crystal  space group  method  result
monoclinic La(OH)<sub>2</sub>I  P2<sub>1</sub>/m, #11  HSE06  calculated band gap 4.16 eV
RbIn2PuBr6  R3  r2SCAN+U  average Bader volume of Rb 29.1 Å^3; average Bader volume of In 34.0 Å^3; average Bader volume of Pu 21.9 Å^3; average Bader volume of Br 43.3 Å^3